Computed values

* cubic elemental ruthenium (Ru) (No. 225), under uniaxial tension along [211], all other stress components relaxed: r²SCAN (remark: past the first instability in r2SCAN) lowest phonon frequency at 7.5% tensile strain (small-supercell wavevectors, translational modes excluded, negative if imaginary) -2.65 THz, lowest phonon frequency at 10% tensile strain (small-supercell wavevectors, translational modes excluded, negative if imaginary) -3.75 THz, lowest phonon frequency at 17.5% tensile strain (small-supercell wavevectors, translational modes excluded, negative if imaginary) -5.11 THz
* AlAs (F-43m), in compression along [111], other stresses relaxed: r²SCAN lowest phonon frequency at 12% compressive strain (small-supercell wavevectors, translational modes excluded, negative if imaginary) 2.55 THz, lowest phonon frequency at 18% compressive strain (small-supercell wavevectors, translational modes excluded, negative if imaginary) 2.10 THz